Relaxed structures from a DFT study of Te on As's site at the Ga core of the Lomer edge dislocation in GaAs (F-43m)

They can include metastable forms and reference structures, such as a clean host or a free molecule. Learned potentials proposed many of the starting structures, and made any amorphous part.

The defect in the dipole's cell (As279Ga280Te, net moment 1 μB), relaxed in r2SCAN:
560
Lattice="19.9079 -20.1493 -2.0116 19.9108 20.1493 1.9971 0 0 16.0337" pbc="T T T"
Ga 19.947 -18.002 -0.007
As 22.049 -16.562 -0.01
As 18.081 -16.5 -0.006
Ga 24.435 -12.277 -0.009
Ga 20.448 -12.244 -0.007
Ga 16.548 -12.143 -0.006
Ga 12.633 -11.982 -0.004
As 26.51 -10.88 -0.01
As 18.535 -10.754 -0.007
As 22.458 -10.806 -0.009
As 10.616 -10.677 -0.004
As 14.639 -10.68 -0.005
Ga 8.636 -6.687 -0.003
Ga 12.6 -6.678 -0.005
Ga 16.506 -6.569 -0.006
Ga 20.376 -6.475 -0.008
Ga 24.387 -6.464 -0.009
Ga 28.477 -6.381 -0.01
Ga 32.569 -6.383 -0.011
As 10.613 -5.364 -0.003
As 6.721 -5.243 -0.003
As 14.509 -5.231 -0.005
As 18.36 -5.04 -0.007
As 22.324 -5.026 -0.008
As 26.364 -4.974 -0.009
As 34.682 -4.977 -0.013
As 30.523 -4.863 -0.011
Ga 9.476 -1.382 -0.004
Ga 11.897 -1.269 -0.004
Ga 5.294 -0.993 -0.001
Ga 1.493 -0.752 0
Ga 15.698 -0.832 -0.006
Ga 19.701 -0.744 -0.007
Ga 23.735 -0.697 -0.007
Ga 37.302 -0.701 -0.015
Ga 27.808 -0.623 -0.01
Ga 33.238 -0.624 -0.011
As 19.551 -19.402 1.997
Ga 18.299 -15.088 1.998
Ga 22.259 -15.137 1.998
As 20.334 -13.665 1.997
As 24.34 -13.725 1.999
As 16.477 -13.518 1.998
Ga 18.536 -9.361 1.997
Ga 22.462 -9.36 1.996
Ga 26.503 -9.39 1.995
Ga 30.524 -9.395 1.995
Ga 10.618 -9.337 2.001
Ga 14.63 -9.335 1.998
As 8.606 -8.023 2.003
As 12.625 -8.019 1.999
As 16.582 -7.936 1.999
As 20.474 -7.899 1.997
As 24.469 -7.924 1.995
As 28.509 -7.878 1.994
Ga 10.618 -4.046 2.012
Ga 6.84 -3.894 2.001
Ga 14.402 -3.877 2.003
Ga 18.171 -3.629 1.998
Ga 22.138 -3.594 1.996
Ga 26.229 -3.516 1.996
Ga 34.814 -3.519 1.992
Ga 30.523 -3.365 1.993
As 8.782 -2.531 2.026
As 12.448 -2.534 2.012
As 16.117 -2.219 2
As 20.053 -2.148 1.997
As 24.063 -2.117 1.997
As 36.98 -2.119 1.991
As 28.222 -2.016 1.994
As 32.823 -2.017 1.993
Ga 13.084 1.899 2.01
Ga 4.055 2.098 2.019
Ga 17.188 2.097 1.999
Ga 21.196 2.146 1.998
Ga 25.121 2.21 1.996
Ga 35.934 2.21 1.991
Ga 28.792 2.677 1.996
Ga 32.261 2.676 1.992
As 10.646 3.152 2.018
As 6.24 3.498 2.015
As 15.001 3.473 2.001
As 19.101 3.585 1.999
As 23.063 3.647 1.997
As 26.769 3.931 1.996
As 34.284 3.931 1.992
As 30.527 4.274 1.994
Ga 8.602 7.736 2.007
Ga 12.632 7.727 2.001
Ga 16.706 7.863 2
Ga 20.695 7.901 1.997
Ga 24.594 8.004 1.996
Ga 28.512 8.166 1.994
As 10.618 9.249 2.002
As 14.631 9.263 2
As 18.681 9.336 1.998
As 22.607 9.393 1.996
As 26.503 9.467 1.995
Ga 24.632 13.571 1.995
Ga 16.748 13.679 1.999
Ga 20.754 13.66 1.998
As 18.811 15.117 1.998
As 22.771 15.094 1.996
As 5.087 -2.271 2.056
Ga 8.259 2.063 2.169
Ga 19.949 -18.001 4.001
As 22.045 -16.562 4
As 18.081 -16.501 4.002
Ga 24.432 -12.273 4.003
Ga 20.447 -12.243 4.002
Ga 16.547 -12.142 4.002
Ga 12.633 -11.982 4.004
As 26.509 -10.879 3.999
As 18.534 -10.754 4.002
As 22.456 -10.803 4.002
As 10.616 -10.677 4.005
As 14.639 -10.679 4.003
Ga 8.633 -6.687 4.009
Ga 12.604 -6.683 4.006
Ga 16.506 -6.569 4.005
Ga 20.376 -6.475 4.001
Ga 24.387 -6.463 3.999
Ga 28.477 -6.38 3.998
Ga 32.57 -6.382 3.997
As 10.616 -5.374 4.013
As 6.725 -5.236 4.013
As 14.51 -5.232 4.008
As 18.36 -5.04 4.003
As 22.323 -5.025 4
As 26.364 -4.973 4
As 34.683 -4.976 3.996
As 30.524 -4.863 3.998
Ga 9.418 -1.232 4.012
Ga 11.85 -1.245 4.007
Ga 5.543 -0.811 4.021
Ga 15.693 -0.828 4.005
Ga 1.527 -0.747 4.01
Ga 19.699 -0.743 4.002
Ga 23.735 -0.697 4.001
Ga 37.314 -0.698 3.994
Ga 27.808 -0.623 3.998
Ga 33.242 -0.624 3.997
As 7.764 0.533 4.032
As 13.492 0.524 4.012
As 3.671 0.698 4.015
As 17.559 0.695 4.002
As 21.59 0.746 4.002
As 25.618 0.828 4
As 35.435 0.83 3.996
As 29.282 1.339 3.999
As 31.77 1.339 3.996
Ga 10.625 4.67 4.03
Ga 6.4 4.94 4.023
Ga 14.833 4.913 4.008
Ga 18.885 5.007 4.004
Ga 22.844 5.058 4.001
Ga 26.68 5.302 4
Ga 34.374 5.303 3.996
Ga 30.527 5.573 3.998
As 8.583 6.23 4.011
As 12.659 6.226 4.01
As 16.796 6.411 4.004
As 20.808 6.481 4.002
As 24.664 6.629 4
As 28.517 6.834 3.999
As 32.537 6.835 3.997
Ga 14.636 10.753 4.005
Ga 18.675 10.78 4.003
Ga 22.604 10.784 4.002
Ga 26.513 10.81 4
As 16.67 12.219 4.004
As 20.662 12.242 4.004
As 24.56 12.209 4.002
As 12.632 12.27 4.005
Ga 18.991 16.547 4.003
Ga 22.936 16.485 4.015
As 21.077 17.994 4.005
As 19.553 -19.402 6.005
Ga 18.299 -15.089 6.006
Ga 22.26 -15.136 6.003
As 20.334 -13.665 6.005
As 24.346 -13.732 6.003
As 16.478 -13.519 6.006
Ga 18.536 -9.362 6.007
Ga 22.46 -9.357 6.004
Ga 26.503 -9.388 6.002
Ga 30.525 -9.393 6.002
Ga 10.618 -9.337 6.01
Ga 14.63 -9.337 6.008
As 8.606 -8.024 6.013
As 12.626 -8.021 6.011
As 16.582 -7.937 6.008
As 20.473 -7.897 6.005
As 24.468 -7.923 6.004
As 28.509 -7.877 6.002
Ga 10.617 -4.031 6.01
Ga 6.847 -3.865 6.01
Ga 14.395 -3.867 6.009
Ga 18.169 -3.627 6.007
Ga 22.138 -3.594 6.004
Ga 26.229 -3.516 6.004
Ga 34.819 -3.518 6
Ga 30.524 -3.364 6.002
As 8.793 -2.51 6.008
As 12.444 -2.519 6.012
As 5.121 -2.217 6.014
As 16.117 -2.218 6.009
As 20.053 -2.147 6.006
As 24.063 -2.116 6.006
As 36.987 -2.117 5.998
As 28.223 -2.016 6.003
As 32.827 -2.016 6.001
Ga 8.195 1.927 6.03
Ga 13.055 1.914 6.012
Ga 4.058 2.109 6.018
Ga 17.183 2.099 6.006
Ga 21.195 2.146 6.006
Ga 25.12 2.21 6.004
Ga 35.935 2.211 6
Ga 28.793 2.676 6.004
Ga 32.261 2.676 6
As 10.621 3.117 6.013
As 6.246 3.476 6.013
As 14.994 3.468 6.009
As 19.099 3.584 6.007
As 23.063 3.646 6.005
As 26.77 3.93 6.004
As 34.284 3.93 6
As 30.527 4.274 6.002
Ga 8.601 7.734 6.015
Ga 12.635 7.73 6.014
Ga 16.707 7.863 6.009
Ga 20.695 7.901 6.006
Ga 24.595 8.004 6.005
Ga 28.512 8.166 6.003
As 10.618 9.249 6.011
As 14.633 9.265 6.01
As 18.682 9.337 6.008
As 22.607 9.393 6.006
As 26.503 9.467 6.004
Ga 24.638 13.575 6.007
Ga 16.75 13.68 6.008
Ga 20.754 13.66 6.012
As 18.813 15.118 6.009
As 22.771 15.09 6.02
Ga 19.949 -18 8.008
As 22.045 -16.562 8.007
As 18.081 -16.501 8.01
Ga 24.432 -12.273 8.002
Ga 20.448 -12.244 8.009
Ga 16.548 -12.144 8.01
Ga 12.633 -11.983 8.012
As 26.51 -10.879 8.004
As 18.535 -10.755 8.01
As 22.456 -10.803 8.007
As 10.617 -10.679 8.013
As 14.64 -10.682 8.012
Ga 8.633 -6.679 8.014
Ga 12.6 -6.677 8.012
Ga 16.504 -6.567 8.011
Ga 20.375 -6.475 8.01
Ga 24.387 -6.462 8.008
Ga 28.478 -6.38 8.006
Ga 32.571 -6.381 8.005
As 10.615 -5.365 8.013
As 6.728 -5.226 8.014
As 14.507 -5.228 8.012
As 18.36 -5.039 8.011
As 22.323 -5.025 8.009
As 26.364 -4.973 8.008
As 34.686 -4.975 8.004
As 30.525 -4.863 8.006
Ga 9.405 -1.236 8.013
Ga 11.839 -1.239 8.013
Ga 5.553 -0.818 8.015
Ga 15.686 -0.824 8.011
Ga 1.536 -0.739 8.017
Ga 19.698 -0.742 8.01
Ga 23.734 -0.697 8.01
Ga 37.317 -0.697 8.002
Ga 27.808 -0.623 8.007
Ga 33.243 -0.623 8.005
As 7.754 0.53 8.014
As 13.485 0.528 8.012
As 3.679 0.698 8.016
As 17.557 0.695 8.01
As 21.589 0.746 8.01
As 25.618 0.828 8.008
As 35.436 0.83 8.004
As 29.282 1.339 8.008
As 31.77 1.339 8.004
Ga 10.619 4.649 8.013
Ga 6.406 4.923 8.014
Ga 14.83 4.913 8.011
Ga 18.884 5.006 8.011
Ga 22.844 5.057 8.009
Ga 26.68 5.301 8.008
Ga 34.374 5.302 8.004
Ga 30.528 5.572 8.006
As 8.584 6.222 8.014
As 12.653 6.219 8.013
As 16.795 6.409 8.012
As 20.808 6.48 8.01
As 24.664 6.628 8.008
As 28.517 6.833 8.007
As 32.537 6.834 8.005
Ga 14.638 10.756 8.013
Ga 18.676 10.78 8.013
Ga 22.607 10.785 8.011
Ga 26.514 10.809 8.009
As 16.672 12.221 8.012
As 20.663 12.241 8.015
As 24.562 12.21 8.011
As 12.633 12.271 8.013
Ga 22.973 16.522 8.011
Ga 19.002 16.552 8.012
As 21.089 18.001 8.012
As 19.551 -19.402 10.012
Ga 18.299 -15.088 10.014
Ga 22.259 -15.138 10.01
As 20.335 -13.665 10.014
As 24.34 -13.725 10.006
As 16.478 -13.519 10.015
Ga 18.536 -9.362 10.014
Ga 22.463 -9.36 10.013
Ga 26.503 -9.39 10.009
Ga 30.525 -9.395 10.008
Ga 10.618 -9.337 10.016
Ga 14.631 -9.337 10.015
As 8.606 -8.024 10.015
As 12.626 -8.021 10.014
As 16.582 -7.937 10.014
As 20.475 -7.899 10.014
As 24.469 -7.924 10.012
As 28.509 -7.878 10.01
Ga 10.617 -4.032 10.016
Ga 6.847 -3.865 10.018
Ga 14.395 -3.868 10.015
Ga 18.169 -3.627 10.014
Ga 22.138 -3.594 10.013
Ga 26.229 -3.516 10.012
Ga 34.818 -3.518 10.008
Ga 30.524 -3.364 10.01
As 8.793 -2.511 10.017
As 12.444 -2.519 10.015
As 5.121 -2.217 10.016
As 16.116 -2.218 10.013
As 20.053 -2.147 10.014
As 24.063 -2.116 10.014
As 36.987 -2.117 10.006
As 28.223 -2.016 10.011
As 32.826 -2.016 10.009
Ga 8.195 1.928 9.997
Ga 13.056 1.914 10.012
Ga 4.058 2.108 10.014
Ga 17.183 2.098 10.013
Ga 21.195 2.146 10.014
Ga 25.12 2.21 10.013
Ga 35.935 2.211 10.008
Ga 28.793 2.676 10.012
Ga 32.261 2.676 10.008
As 10.621 3.117 10.013
As 6.246 3.476 10.016
As 14.994 3.469 10.014
As 19.099 3.584 10.015
As 23.063 3.646 10.013
As 26.77 3.931 10.012
As 34.284 3.93 10.008
As 30.527 4.274 10.01
Ga 8.601 7.735 10.012
Ga 12.635 7.73 10.012
Ga 16.706 7.862 10.015
Ga 20.695 7.9 10.014
Ga 24.594 8.003 10.013
Ga 28.512 8.165 10.011
As 10.618 9.249 10.016
As 14.632 9.265 10.016
As 18.681 9.334 10.015
As 22.607 9.391 10.013
As 26.503 9.464 10.012
Ga 24.643 13.583 10.012
Ga 16.753 13.682 10.016
Ga 20.765 13.671 10.014
As 18.817 15.121 10.015
As 22.784 15.108 10.013
Ga 19.947 -18.002 12.016
As 22.049 -16.563 12.016
As 18.081 -16.5 12.018
Ga 24.435 -12.277 12.015
Ga 20.448 -12.244 12.018
Ga 16.548 -12.142 12.019
Ga 12.633 -11.982 12.021
As 26.51 -10.88 12.013
As 18.535 -10.754 12.019
As 22.458 -10.806 12.018
As 10.616 -10.677 12.021
As 14.639 -10.679 12.02
Ga 8.633 -6.687 12.019
Ga 12.604 -6.682 12.018
Ga 16.506 -6.569 12.018
Ga 20.376 -6.475 12.017
Ga 24.387 -6.463 12.016
Ga 28.477 -6.381 12.014
Ga 32.569 -6.383 12.013
As 10.616 -5.374 12.013
As 6.725 -5.237 12.016
As 14.51 -5.232 12.016
As 18.361 -5.04 12.018
As 22.324 -5.026 12.017
As 26.364 -4.974 12.017
As 34.683 -4.976 12.011
As 30.524 -4.863 12.014
Ga 9.418 -1.233 12.013
Ga 11.851 -1.245 12.019
Ga 5.542 -0.812 12.009
Ga 15.693 -0.829 12.017
Ga 1.527 -0.747 12.023
Ga 19.7 -0.743 12.018
Ga 23.735 -0.697 12.018
Ga 37.314 -0.698 12.01
Ga 27.808 -0.623 12.015
Ga 33.242 -0.623 12.014
As 7.765 0.532 11.993
As 13.492 0.524 12.011
As 3.671 0.698 12.018
As 17.559 0.695 12.017
As 21.59 0.746 12.019
As 25.619 0.828 12.017
As 35.435 0.83 12.012
As 29.282 1.339 12.016
As 31.77 1.339 12.013
Ga 10.625 4.671 11.996
Ga 6.4 4.941 12.005
Ga 14.832 4.913 12.015
Ga 18.884 5.006 12.019
Ga 22.844 5.057 12.018
Ga 26.68 5.302 12.017
Ga 34.374 5.302 12.013
Ga 30.528 5.572 12.015
As 8.583 6.23 12.016
As 12.659 6.226 12.016
As 16.795 6.41 12.02
As 20.808 6.48 12.018
As 24.664 6.628 12.017
As 28.517 6.833 12.016
As 32.537 6.834 12.014
Ga 14.636 10.753 12.021
Ga 18.675 10.78 12.017
Ga 22.606 10.785 12.016
Ga 26.514 10.809 12.015
As 16.67 12.22 12.019
As 20.663 12.241 12.014
As 24.562 12.21 12.013
As 12.632 12.27 12.021
Ga 22.973 16.522 12.016
Ga 19.002 16.552 12.019
As 21.089 18.001 12.016
Ga 8.261 2.065 13.852
As 19.531 -19.398 14.021
Ga 18.3 -15.088 14.023
Ga 22.262 -15.138 14.02
As 20.337 -13.666 14.022
As 24.349 -13.734 14.019
As 16.478 -13.519 14.023
Ga 18.536 -9.361 14.023
Ga 22.462 -9.36 14.021
Ga 26.504 -9.39 14.019
Ga 30.524 -9.395 14.018
Ga 10.618 -9.337 14.025
Ga 14.63 -9.335 14.024
As 8.606 -8.023 14.025
As 12.625 -8.019 14.025
As 16.582 -7.936 14.023
As 20.474 -7.899 14.022
As 24.469 -7.925 14.02
As 28.509 -7.878 14.019
Ga 10.618 -4.047 14.015
Ga 6.84 -3.893 14.027
Ga 14.403 -3.877 14.021
Ga 18.171 -3.629 14.022
Ga 22.138 -3.595 14.021
Ga 26.229 -3.516 14.021
Ga 34.814 -3.52 14.016
Ga 30.523 -3.365 14.018
As 8.782 -2.531 14
As 12.448 -2.534 14.015
As 5.087 -2.271 13.975
As 16.117 -2.22 14.022
As 20.053 -2.148 14.022
As 24.063 -2.117 14.022
As 36.98 -2.119 14.014
As 28.222 -2.016 14.02
As 32.823 -2.017 14.018
Ga 13.085 1.899 14.014
Ga 4.056 2.098 14.013
Ga 17.188 2.097 14.022
Ga 21.196 2.146 14.023
Ga 25.121 2.21 14.021
Ga 35.934 2.21 14.016
Ga 28.792 2.677 14.021
Ga 32.261 2.676 14.017
As 10.647 3.153 14.008
As 6.241 3.498 14.013
As 15.001 3.473 14.023
As 19.101 3.585 14.024
As 23.063 3.646 14.022
As 26.77 3.931 14.021
As 34.284 3.931 14.017
As 30.527 4.274 14.019
Ga 8.602 7.736 14.02
Ga 12.632 7.727 14.024
Ga 16.706 7.863 14.024
Ga 20.695 7.901 14.021
Ga 24.595 8.004 14.021
Ga 28.512 8.166 14.019
As 10.618 9.249 14.025
As 14.631 9.263 14.025
As 18.682 9.336 14.022
As 22.607 9.393 14.02
As 26.503 9.467 14.02
Ga 24.638 13.575 14.017
Ga 16.749 13.68 14.024
Ga 20.754 13.66 14.017
As 18.813 15.118 14.021
As 22.77 15.09 14.007
As 13.494 0.53 16.029
Te 7.705 0.561 16.028
As 3.627 0.713 16.033
As 17.561 0.696 16.027
As 21.59 0.746 16.027
As 25.618 0.828 16.025
As 35.428 0.831 16.021
As 29.281 1.34 16.025
As 31.768 1.34 16.021
Ga 10.609 4.669 16.03
Ga 6.417 4.933 16.031
Ga 14.831 4.913 16.029
Ga 18.884 5.007 16.028
Ga 22.844 5.058 16.026
Ga 26.68 5.302 16.025
Ga 34.375 5.302 16.021
Ga 30.528 5.573 16.023
As 8.583 6.236 16.03
As 12.653 6.22 16.029
As 16.795 6.41 16.029
As 20.808 6.481 16.026
As 24.664 6.629 16.025
As 28.517 6.834 16.024
As 32.537 6.835 16.022
Ga 14.635 10.753 16.03
Ga 18.675 10.78 16.027
Ga 22.604 10.783 16.025
Ga 26.513 10.81 16.024
As 16.669 12.219 16.028
As 20.662 12.242 16.025
As 24.56 12.209 16.022
As 12.631 12.269 16.03
Ga 18.991 16.547 16.027
Ga 22.936 16.485 16.012
As 21.077 17.994 16.023
